Calculated properties

formula  theory  remark  thermodynamic threshold (T = 0 K) [eV]
gas-phase dissociative ionization e⁻ + PtMe3(NH2) → PtMe2(NH2)⁺ + CH3 + 2 e⁻  CCSD(T)//ωB97X-D3(BJ)  not checked against measurements  9.37
gas-phase dissociative ionization e⁻ + NbO(OH)(OiPr)2 → Nb(OH)(OiPr)2⁺ + O + 2 e⁻  r2SCAN-D4//ωB97X-D3(BJ)  not checked against measurements  13.46